Calculated properties

crystal	system	method	remark	most negative segregation energy among the sites, from the most stable site in bulk Cu (negative = attractive) [eV]
S at the Σ17 (410)[001] symmetric tilt grain boundary in fcc Cu	1.26 solute atoms per nm²	PBEsol	the same calculation in r2SCAN missed its lab check	-0.94